DFT results

When the reaction O-H* + GeCl4 → O-GeCl3* + HCl on OH-terminated amorphous HfO₂ (6.7 OH nm⁻²) (1.19 nm² surface unit cell) is calculated with r²SCAN+rVV10 (remark: not checked against measurements; one patch of a glass that a learned potential made), the reaction energy with the products still adsorbed, referenced to the separated reactants is -0.89 eV, the overall reaction energy, separated reactants to separated products is -0.52 eV and the E_des of the gaseous product is 0.37 eV.
We ran r²SCAN+rVV10 on the reaction SiMe2(C2H4CF3)(NMe2) → C7H15F3NSi* + H* (by C-H scission, with the H going to the surface's N; SiMe2(C2H4CF3)(NMe2) = (dimethylamino)dimethyl(3,3,3-trifluoropropyl)silane) on TiN (100), bare (1.16 nm² surface unit cell) (remark: not checked against measurements) and found that its ΔEr for forming the adsorbed products from the non-interacting reactants, with the surface annealed is -0.61 eV.
When the reaction O-[C10H23Si]* + HfCl4 → O-HfCl3* + [C10H23Si]Cl at a full inhibitor layer of (dimethylamino)dimethyl(octyl)silane (bound by SiMe2(nOct)(NMe2) + H* → SiC10H23* + C2H7N; 2.8 per nm²), less one molecule per cell, on amorphous SiO2 with 4.1 OH per nm² (1.45 nm² cell) is calculated with HSE06-D3(BJ)//r²SCAN+rVV10 (remark: not checked against measurements; one patch of a glass that a learned potential made; the reference layer relaxed to a lower form; the slab has a lower form), the reaction energy with the products still adsorbed, referenced to the separated reactants is -0.16 eV.